Task: estimate the r2SCAN result for Al₇Co₂Y₃ (R-3m).
Answer: cobalt electric field gradient (Vzz) -6.00 ×10²¹ V/m², electric field gradient asymmetry η at the cobalt nucleus 0.34, magnitude of the Co quadrupole coupling constant 61.0 MHz and highest nuclear quadrupole resonance frequency of cobalt 12.9 MHz

Q: What does r2SCAN+rVV10 give for C22H18O8Zn (C2)?
A: The elastic constant C46 is -1.0 GPa.

Q: What does r2SCAN+rVV10 give for AgSn2Se4 (I-4)?
A: The unscreened free-carrier plasma energy ħω_p is 2.43 eV, the minimum Drude plasma frequency over polarization directions is 0.63 eV, the lowest plasmon energy is 0.87 eV, the interband absorption edge is 1.00 eV, the above-plasmon transparency window width is 0.14 eV and the solar absorptivity of the opaque material is 68 %.

Q: What does r2SCAN + spin-orbit coupling give for C₁₇H₁₆F₂O₂ (P-1)?
A: The valence-band spin splitting Δv is 0.00 meV, the valence-band spin-splitting coefficient α is 0.00 eV Å, the conduction-band spin splitting is 0.00 meV and the conduction-band spin-splitting constant α is 0.00 eV Å.

Q: What does r2SCAN give for MgSr₁₂Zn₅ (Immm)?
A: The density of states at the Fermi energy is 0.78 per eV per atom.

Q: What does r2SCAN give for the 119Sn Mössbauer spectrum of Ca3Mg4Sn4 (Immm)?
A: The average isomer shift relative to CaSnO₃ or SnO₂ is 1.81 mm/s.

Q: What does r2SCAN give for potassium periodate (I4₁/a)?
A: The effective hole mass parallel to the ab plane is 13 mₑ and the c-axis hole effective mass is 17 mₑ.

Task: estimate the r2SCAN+U+rVV10 result for Br₄Cl₂K₂Mn (I4/mmm).
Answer: distance to the convex hull 62 meV atom⁻¹ and mass per unit volume 3.49 g/cm3